DFT results

Q: What does PBE+D3(BJ) give for a neutral Ti-on-Hf antisite in HfTiSe2Te2 in P3m1 (24-atom cell, from the pure elements)?
A: The formation energy is 0.45 eV.

Q: What does SevenNet-l3i5 (machine-learned potential) give for a neutral Te antisite on the W site (Te$_{\mathrm{W}}$) in hexagonal ordered W$_{0.5}$Mo$_{0.5}$Te$_2$ in P$\bar{6}$m2, hexagonal (24-atom supercell, referenced to the pure elements) (remark: doubtful: it includes the strain energy of another functional's geometry)?
A: The formation energy is 2.00 eV.

Q: What does DFT (PBEsol) give for a neutral N vacancy (V$_{\mathrm{N}}$) (next to 3 Hf and 3 Ti) in trigonal HfTi$_2$N$_3$ in P$\bar{3}$m1, trigonal (24-atom supercell, referenced to the pure elements)?
A: The formation energy is 3.31 eV.

Q: What does DFT (PBEsol) give for a neutral Ti-on-Ge antisite in TiGeO4 in I41/a (24-atom cell, from the pure elements)?
A: The formation energy is -4.06 eV.

Task: estimate the DFT (PBEsol) result for a neutral O vacancy (Vac$_{\mathrm{O}}$) (2-fold site) in tetragonal PbVO$_3$ in P4mm, tetragonal (30-atom supercell, referenced to the pure elements).
Answer: formation energy 4.40 eV

Task: estimate the SevenNet-l3i5 (machine-learned potential) result for a neutral Ga vacancy (V$_{\mathrm{Ga}}$) (next to 1 Ga and 3 Se) in a sheet of ordered GaSe$_{0.5}$S$_{0.5}$ (36-atom supercell, referenced to the pure elements).
Answer: formation energy 2.04 eV

Task: estimate the DFT (PBEsol) result for neutral C at an interstitial site (C$_{\mathrm{i}}$) in tetragonal cesium superoxide in I4/mmm, tetragonal (24-atom supercell at -2% equibiaxial strain parallel to (001), Cs-rich growth conditions).
Answer: formation energy -4.43 eV

Task: estimate the DFT (PBE) result for a neutral Te-on-Pb antisite (next to 2 Se and 4 Te) in Pb2Sn4Se3Te3 in P2/m (24-atom cell, from the pure elements).
Answer: formation energy 1.53 eV

Task: estimate the DFT (PBE) result for a neutral N vacancy in HfNbN2 in P3m1 (36-atom cell, from the pure elements) (remark: doubtful: it includes the strain energy of another functional's geometry).
Answer: formation energy 2.85 eV

Q: What does SevenNet-l3i5 (machine-learned potential) give for a neutral Ge-on-Pt antisite (site 3 of 5) in Pt7PdGeSi7 in Pm (32-atom cell, from the pure elements)?
A: The formation energy is 2.20 eV.

Q: What does DFT (LDA) give for a neutral Mo antisite on the S site (Mo$_{\mathrm{S}}$) in 2H-MoSSe in P6$_3$mc, hexagonal (24-atom supercell, referenced to the pure elements) (remark: doubtful: it includes the strain energy of another functional's geometry)?
A: The formation energy is 5.98 eV.

Task: estimate the DFT (PBE) result for a neutral Mo-on-Ta antisite in TaMo3N4 in P-3m1 (32-atom cell, from the pure elements).
Answer: formation energy 0.80 eV

Q: What does DFT (LDA) give for the neutral Li self-interstitial (Li$_{\mathrm{i}}$) in rhombohedral Li$_2$TaNbO$_6$ in R3, rhombohedral (40-atom supercell, referenced to the pure elements)?
A: The formation energy is -0.88 eV.

Task: estimate the MACE-MPA-0 (machine-learned potential) result for the neutral P self-interstitial (P$_{\mathrm{i}}$) in monoclinic ordered AlP$_{0.75}$As$_{0.25}$ in Pm, monoclinic (32-atom supercell, referenced to the pure elements).
Answer: formation energy 2.81 eV

Q: What does DFT (PBEsol) give for a neutral Hf vacancy (V$_{\mathrm{Hf}}$) (site 1 of 4) in monoclinic Hf$_2$CN in P2/m, monoclinic (24-atom supercell, referenced to the pure elements)?
A: The formation energy is 5.81 eV.

Task: estimate the MACE-MPA-0+D3(BJ) (machine-learned potential) result for a neutral Al antisite on the Ga site (Al$_{\mathrm{Ga}}$) in rhombohedral ScInAlGaO$_6$ in R3, rhombohedral (40-atom supercell, referenced to the pure elements).
Answer: formation energy -2.77 eV

Q: What does PBE+D3(BJ) give for neutral O at an interstitial site (O$_{\mathrm{i}}$) in tetragonal germanium disulfide in P4$_2$/nmc, tetragonal (24-atom cell, S-rich growth conditions)?
A: The formation energy is -0.30 eV.

Task: estimate the DFT (r2SCAN) result for a neutral Ru vacancy (V$_{\mathrm{Ru}}$) in B20 ruthenium monosilicide (32-atom cell, Ru-rich growth conditions) (remark: doubtful: it includes the strain energy of another functional's geometry).
Answer: formation energy 1.38 eV

Task: estimate the DFT (LDA) result for a neutral Ga antisite on the Pd site (Ga$_{\mathrm{Pd}}$) in cubic Pd$_3$Ga$_7$ in Im$\bar{3}$m, cubic (40-atom cell, Ga-rich growth conditions) (remark: doubtful: it includes the strain energy of another functional's geometry).
Answer: formation energy 0.01 eV

Task: estimate the SevenNet-l3i5 (machine-learned potential) result for a neutral Se-on-Te antisite in a sheet of InGaSeTe (36-atom cell, from the pure elements).
Answer: formation energy -0.39 eV

Q: What does r2SCAN+rVV10 give for a neutral Si vacancy (V$_{\mathrm{Si}}$) (next to 4 Si) in trigonal ordered Ge$_{0.25}$Si$_{0.75}$ in P3m1, trigonal (72-atom cell, Si-rich growth conditions) (remark: doubtful)?
A: The formation energy is 2.79 eV.

Task: estimate the DFT (PBEsol) result for neutral H at an interstitial site (H$_{\mathrm{i}}$) in B1 hafnium nitride (32-atom cell, N-rich growth conditions).
Answer: formation energy 1.39 eV

Q: What does PBE+D3(BJ) give for the neutral Se self-interstitial (Se$_{\mathrm{i}}$) in gray selenium (Se) (27-atom supercell, referenced to the pure elements) (remark: doubtful)?
A: The formation energy is 2.19 eV.

Task: estimate the DFT (PBEsol) result for a neutral Sb vacancy (V$_{\mathrm{Sb}}$) in rock-salt lanthanum antimonide in Fm$\bar{3}$m, cubic (32-atom cell, Sb-rich growth conditions).
Answer: formation energy 3.05 eV